Computed values

triclinic Cu2Fe3Sn(PO4)6 in P1 / r²SCAN+U / shortest P–O distance: 1.50 angstrom / shortest Fe–O distance: 1.89 angstrom / shortest Cu–O distance: 1.94 angstrom / shortest Sn–O distance: 1.98 angstrom
monoclinic KAuAt4O12 in C2 / DFT (r2SCAN) / shortest At–O distance: 1.92 angstrom / shortest Au–O distance: 1.98 angstrom / shortest K–O distance: 2.65 angstrom